First-principles data

compound; symmetry; case; theory; remark; result
gaseous GaMe2(OAc); -; name: (acetato)dimethylgallium; ωB97X-D3(BJ); -; "distance between the central Ga atom and a coordinating C atom 1.954 Å; distance between the central Ga atom and a coordinating O atom 2.037 Å; θ(C–Ga–C) 133 degrees; ∠C–Ga–O 110 degrees; θ(O–Ga–O) 65 degrees"
amorphous InGaZnO4 cooled from the melt at 270 K/ps; -; "Ga atom (neighbours O at 1.82, 1.84 and 1.88 Å; nearest metal Zn at 3.00 Å; 1.6 Å from the defect) with the most spin in its sphere at an O vacancy (charge +1; the missing O was bonded to 1 Ga and 2 Zn; nearest metals Ga at 1.6 Å, Zn at 2.0 Å, Zn at 2.4 Å, Ga at 2.7 Å and Ga at 2.7 Å)"; LAK on r²SCAN geometries; "a learned potential made the glass; this form is never the stable one in HSE06"; "s-projected atomic spin population (PAW sphere) 0.104 electrons; p-electron spin moment of the atom within its PAW sphere 0.102 electrons; on-site d spin population (PAW sphere) 0.008 electrons"
amorphous oxide of In and Zn in the atomic ratio 5:1; -; "In atom (with a share of the trapped electrons; neighbours O at 2.16, 2.19 and 2.25 Å; nearest metal In at 3.01 Å; 1.9 Å from the defect) at an O vacancy (charge 0; the missing O was bonded to 3 In; nearest metals In at 1.9 Å, In at 2.5 Å, In at 2.5 Å, In at 3.1 Å and In at 3.3 Å)"; HSE06 ΔSCF on r²SCAN geometries; "not checked against measurements; a learned potential made the glass; it may ionize in a larger cell"; In 3d chemical shift in binding energy, referenced to the average of all In sites in the defect-free film -0.41 eV
an interstitial H2 molecule in amorphous In-Zn oxide (In:Zn = 2:1); -; mean over sites beside voids, Fermi level at the conduction band minimum, against H2 gas; HSE06 (relaxed in HSE06); "a learned potential made the glass; not checked against measurements"; "formation energy (charge 0, where H2 splits as it settles) -0.18 eV; formation energy of molecular H2 (q = 0) 0.36 eV"
aniline adsorbed on dried amorphous SiO2, with strained, exposed Si and 1.4 free OH per nm²; -; coverage 0.69 per nm², intact; r²SCAN+rVV10; "one small patch, and a learned potential made the glass; the surface is metastable, as it has a lower form"; "surface deformation energy 0.97 eV; deformation energy of the adsorbate 0.15 eV; adsorbate-surface interaction energy relative to the deformed fragments -2.90 eV; nonlocal correlation contribution to the adsorption energy (dispersion) -0.43 eV"
zinc telluride; -; interstitial H atom (H_i), in its lowest form at each charge; HSE06; "it may have changed its form; not checked against measurements"; formation energy shift for q = +1 at E_F = E_V under -2% in-plane biaxial strain on (001), energetically preferred orientation 152 meV
single I-for-Si substitution in the terminating Si plane of NbSi2(10-12); -; I relaxes off the site; rev-vdW-DF2; -; "height of the iodine atom over the uppermost atoms of the pristine surface 1.27 Å; displacement Δr of I from its nominal lattice site 1.76 Å; shortest d(I–Nb) 2.84 Å; QTAIM charge of I -0.46 e; largest host-lattice atomic displacement u_max 0.29 Å"
isolated neutral Ga–Bi atom pair; -; lowest electronic state found, relative to the separate atoms; scalar-relativistic PBE0; not checked against measurements; "energy relative to the separated atoms at R = 0.8 Å 569.7 eV; energy relative to the separated atoms at R = 0.9 Å 348.8 eV; energy relative to the separated atoms at R = 1 Å 215.0 eV"
S segregant at the Ta-terminated Ir(111)/WC-type TaN(0001) coincidence interface; -; one solute atom per 1.02 nm², matched at 16:13 surface cells, rotated by 13.9°, TaN strained by 2.7% and 2.7%; r2SCAN; "not checked against measurements; an idealized interface, with no sites tried inside the TaN"; energy change on moving the solute from a substitutional site in bulk Ir to the most stable segregation site -1.10 eV
amorphous In-Ga-Zn oxide (In:Ga:Zn = 1:2:1); -; "In atom (neighbours O at 2.03, 2.11, 2.14, 2.20 and 2.36 Å; nearest metal Ga at 3.15 Å; 2.75 Å from the defect) at an O vacancy (charge +1; the missing O was bonded to 3 In; nearest metals In at 2.0 Å, In at 2.2 Å, In at 2.8 Å, Ga at 3.3 Å and Ga at 3.9 Å)"; r2SCAN; "a learned potential made the glass; this form is never the stable one in HSE06"; "s-projected atomic spin population (PAW sphere) 0.004 electrons; p-electron spin moment of the atom within its PAW sphere 0.000 electrons; on-site d spin population (PAW sphere) 0.000 electrons"
RhAl; Pm-3m; O migration by the interstitial mechanism; PBEsol on rescaled r²SCAN geometries; not checked against measurements; "migration energy for three-dimensional diffusion excluding zero-point energy 0.16 eV; 3D diffusion barrier with r2SCAN zero-point correction 0.15 eV"
gas-phase reaction CrO2F2 → CrO2F + F; -; -; a collision-limit estimate on ωB97M-V//PBE0-D3(BJ); not checked against measurements; "log10(k∞,max/s⁻¹) at 200 °C -25.4; log10(k∞,max/s⁻¹) at 300 °C -17.8; log10(k∞,max/s⁻¹) at 400 °C -12.5"